Calculated properties

Task: estimate the r2SCAN+rVV10 result for a shorted capacitor of wurtzite Al0.67Sc0.33N (0001) between Mo(110) electrodes (8 cation planes thick, ordered alloy with zigzag chains of the rarer cation, bcc Mo strained to fit the film, single domain, with Y in place of all the outermost cations at its top interface, polarized toward the top interface, planes counted from the interface that the polarization points away from) (remark: not checked against measurements; an interface reacted).
Answer: out-of-plane polar shift between the cation and anion sublattices at cation layer 7 0.52 Å and out-of-plane polar shift between the cation and anion sublattices at cation layer 8 0.41 Å

Task: estimate the ωB97M-V/C-PCM//B3LYP-D4 result for the aqueous reaction Si(NHSiH<sub>3</sub>)(NH<sub>2</sub>)<sub>2</sub>-NH<sub>2</sub> + H<sub>2</sub>PO<sub>4</sub>⁻ (Si–N scission, SiN_x cluster model) (plus 3 explicit H2O, etchant conc. 1 M, proceeding associatively) (remark: this method missed its lab check; ωB97M-V's Si-N barriers are far below those from measured etch rates).
Answer: ΔG‡ at 25 °C (maximum rise in G from the reactants or any prior minimum) 40.4 kJ/mol and per-bond log10 TST rate (rate in s⁻¹) for 1 M etchant at T = 25 °C 5.7

Task: estimate the r2SCAN result for interstitial Ar (Ar<sub>i</sub>) diffusion in B1 MgO (path: the lowest for long-range travel, charge 0) (remark: a rival form or path lies close; not checked against measurements).
Answer: pressure derivative of the migration barrier, dE_m/dP 1.3 Å^3, biaxial strain sensitivity of the activation energy for migration, (001) plane, tension positive, signed minimum over orientations -404 meV/%, highest slope of migration energy vs. tensile biaxial strain in the (001) plane among hop orientations 174 meV/%, minimum strain derivative of the migration barrier over orientations, uniaxial stress along [110] (tensile strain positive) -235 meV/% and max. dE_m/dε over orientations (uniaxial stress ∥ [110], tensile ε > 0) 83 meV/%

Task: estimate the r2SCAN result for Ge incorporated on the Si sublattice next to a Na interstitial in alpha-quartz SiO<sub>2</sub> (spin magnetic moments of 0 and 1 μB in charge states +1 and 0, respectively, metastable in charge state 0) (remark: one charge is never the lowest (negative U); from an extrapolated curve; such barriers missed their lab check, and real ones can be far lower).
Answer: classical barrier for electron capture at charge state +1 (configuration-coordinate diagram) 0.07 eV, nonradiative electron capture barrier in the Marcus approximation, charge state +1 before capture 0.07 eV and Marcus barrier for hole capture in charge state 0 0.74 eV

Q: What does ωB97M-V/SMD//B3LYP-D4 give for the aqueous cleavage of the Ge-Si bond of Ge(OH)2-Si on an edge of a ten-atom cage cut from silicon and capped with H, as on a (100) face, with Si elsewhere (a cluster model of SiGe) by water (pure water, 3 explicit water molecules added, direct reaction, no adduct formed) (remark: this method missed its lab check; rough, as its top isn't a saddle; ωB97M-V's barriers for Ge and SiGe are far above those from measured etch rates)?
A: The ΔG‡ at 25 °C (maximum rise in G from the reactants or any prior minimum) is 130.7 kJ/mol and the log10 of the Eyring rate constant per bond (s⁻¹) in pure water at 25 °C is -10.1.

Q: What does r2SCAN give for a Zn atom (bonded to 4 O; 3.92 Å from the defect) (the lower in shift of 2 such) at an O vacancy holding one H (charge +1; as H on metal; the missing O was bonded to 1 Ga and 3 Zn; nearest metals Zn at 1.9 Å, Zn at 1.9 Å, Ga at 2.4 Å, Zn at 3.0 Å and Ga at 3.4 Å) in a-InGaZnO (In:Ga:Zn = 1:3:2) (remark: not checked against measurements; a learned potential made the glass; without the cell's charged background, about 0.2 eV higher per unit of positive charge; with the core hole its sign may differ)?
A: The Zn 1s binding energy shift in the initial-state approximation, relative to the Zn mean in the pristine film is -0.42 eV and the Zn 1s binding energy shift in the initial-state approximation, relative to the same atom without the defect is -0.42 eV.

Q: What does RPBE give for substitutional Al on an Si site at the coincidence interface between tetragonal MoSi<sub>2</sub>(110) and Ru(0001) (area per solute 1.24 nm², surface cell ratio 7:19, relative rotation 4.2°, residual Ru strain 1.6% / 1.3%) (remark: the same calculation in r2SCAN missed its lab check; an idealized interface, with no sites tried inside the Ru; the conductor would break within itself first)?
A: The effect of solute on work of separation, per solute atom, Rice-Wang (positive = cohesion-enhancing, negative = embrittling), Ru-side fracture surface carrying the solute is 0.56 eV.

Q: What does r2SCAN give for an In atom (bonded to 5 O; 3.62 Å from the defect) at interstitial H (charge +1; as a hydroxyl; nearest metals Ga at 2.4 Å, Ga at 2.5 Å, Ga at 2.5 Å, Ga at 2.6 Å and In at 3.2 Å) in amorphous In-Ga oxide (In:Ga = 1:1) (remark: such values missed their lab check, which had only other elements; a learned potential made the glass)?
A: The ¹¹⁵In nuclear quadrupole coupling constant (C_Q) is 179 MHz and the EFG tensor asymmetry is 0.19.